Computed values

Crystal  Symmetry  Case  Method  Remark  Result
reaction Co(Me-amd)2* → Co(CH3NC(CH3)NCH2)(Me-amd)* + H* on Co/Si-terminated CoSi(100) precovered with 5.1 CH3 per nm²  -  1.56 nm² cell, Me-amd: N,N'-dimethylacetamidinate  harmonic transition-state theory on r2SCAN+rVV10//rev-vdW-DF2  the same calculation in rev-vdW-DF2 missed its lab check on clean surfaces' barriers; the energy of spin polarization is rev-vdW-DF2's; the slab's lower magnetic state isn't used; may be too fast, as any rise to the separated fragments isn't counted; may be bound too weakly, as this method favours another spin  log10 of the forward rate constant in s⁻¹ (200 °C) 1.8; log10 of the forward rate constant in s⁻¹ (300 °C) 3.7; log10 of the forward rate constant in s⁻¹ (400 °C) 5.0
layered hexagonal (held flat) AlN with Dy on 25% of the cation sites  -  stress-free, one quasi-random Al36Dy12N48 cell  r2SCAN+rVV10  the same calculation in HSE06 missed its lab check; 4f levels left out  calculated band gap (counting any defect levels) 1.89 eV
zinc-blende AlAs  F-43m  Ge on As's site, charge +1, 2 unpaired electrons, no free-carrier scattering, 1e20 defects/cm³  r2SCAN + T-matrix and Boltzmann transport  this method missed its lab check on dopants that give free carriers; the defect's scattering is probably a little low; leaves out scattering by the defect's spin or reorientation; rough, as its electronic state depends on the k-points; sensitive to a small gap between the defect's levels  lattice thermal conductivity at 200 K 46.1 W/(m K); lattice thermal conductivity at 400 K 27.9 W/(m K); lattice thermal conductivity at 600 K 20.6 W/(m K)
(100) surface of Si₀.₅Ge₀.₅ in the 2×1 reconstruction with one F at each end of every dimer  -  etch step H(g) → H (on the site's neighbour Si), with the surface's Si-Si parted (the first reaction of H• near the Ge-Si back bond of (*Ge)(*Si)(*SiF)GeF), near the site: one Si that starts bonded to Si at 2.34, Si at 2.37, Si at 2.37 and Ge at 2.40 Å, 1.22 nm² cell  HSE06-D3(BJ)//r2SCAN+rVV10 with a ωB97M-V cluster correction  not checked against measurements; one random arrangement of the alloy  reaction energy (from the separated reactants to the product) -0.99 eV
SiBr₃Cl* → SiBr₃* + Cl* elementary reaction on Si-terminated ZrSi₂ ((021) facet, axes c < a < b)  -  -  rev-vdW-DF2  this method missed its lab check; DFT didn't follow the whole path  activation barrier from the adsorbed reactant 0.20 eV; energy of the transition state relative to the gas-phase reactant -0.28 eV
hexagonal La₂O₃  #164  Hᵢ-Ge_{La} complex, charge +1, spin 1/2, about Cs symmetry, nucleus: La with 7 O at 2.33 to 2.75 Å and 1 H at 2.88 Å, 4.03 Å from the atom with the most spin, mean of 2 alike  PBEsol on HSE06 geometries  this charge is never the stable one; the isotropic part lacks core polarization  isotropic ¹³⁹La hyperfine coupling a 18.0 MHz; axial ¹³⁹La hyperfine coupling b (A∥ = a + 2b) 1.64 MHz
amorphous In-Ga-Zn oxide (In:Ga:Zn = 3:2:1)  -  O atom (bonded to 2 In and 2 Ga; 3.71 Å from the defect) at an O vacancy holding two H (charge 0; as two H on metals; the missing O was bonded to 2 In and 1 Ga; nearest metals Ga at 2.0 Å, In at 2.0 Å, In at 2.2 Å, Ga at 3.2 Å and Ga at 3.4 Å)  r2SCAN  such values missed their lab check; a learned potential made the glass  quadrupole coupling C_Q of ¹⁷O -2.07 MHz; field-gradient asymmetry η 0.58
α-cristobalite SiO2(101) with 4.9 single silanols per nm²  -  band of the antisymmetric deformation of CH3 bonded to C (2 modes per cell) at the reacting site after the step O-MoCl4* + BEt3 → O-MoEtCl3* + BEt2Cl (earlier: MoCl5 binds at O-H and loses Cl as HCl), 1.6 nm² cell  r2SCAN+rVV10  not checked against measurements; the product may have lower forms  infrared intensity (per cell, field normal to the surface) 0.0 km/mol
H interstitial in the interfacial region of HfO₂ on Ga-terminated (001) GaAs  -  0.7 Å into the amorphous HfO2 from interface 2, the lower cation-terminated (001) face of GaAs against HfO2, bonded to 1 O at charge +1, bonded to 1 O at charge -1, Fermi level at the VBM of GaAs, against H2 molecules  HSE06  one site in one model; the H stays a proton, with its electrons on the stack's own atoms; not checked against measurements  formation energy (charge 0) 0.46 eV; formation energy (charge -1) 1.55 eV
HBr on F-passivated α-Al₂O₃(1-102) with 8.2 terminal and 8.2 bridging F per nm²  -  undissociated, 0.82 molecules/nm²  RPBE-D3//r2SCAN+rVV10  not checked against measurements; the surface is metastable, as it has a lower form  adsorption energy (negative if bound) -0.19 eV
La/V co-doped tetragonal HfO₂ (P42/nmc) with 3.12% La and 3.12% V on the cation sites  -  fully relaxed, single Hf₃₀LaVO₆₄ SQS  HSE06  not checked against measurements; the tetragonal cell is distorted, and is tetragonal only on average  shortest edge of the pseudocubic cell 5.081 Å; middle edge of the pseudocubic cell 5.094 Å; longest edge of the pseudocubic cell 5.236 Å
inverse spinel Zn₂SnO₄  #91  Arᵢ center  r2SCAN with HSE06 band edges  the carriers may be the host's own; a lower state may be missing; the guest may have taken a host atom's site; a further charge may be stable  highest stable charge 2 e